crystal & space group & functional & DOS near EF (about ±0.4 eV) [states/eV per atom] \\
\hline
LaCoBN & No. 129 & HISS & 0.073 \\
NbMoAg2Al4 & No. 25 & PBEsol & 0.654 \\